Computed values

According to r²SCAN, GaTa6W5 [Immm, no. 71] has a L* of 79, a CIELAB a* of 1, a b* (CIELAB color) of 4 and a CIELAB chroma C* of 5.
According to r²SCAN, AlIr4Sc5 [P4/mmm, no. 123] has a L* of 77, a CIELAB a* of 3, a b* (CIELAB color) of 12 and a CIELAB chroma C* of 13.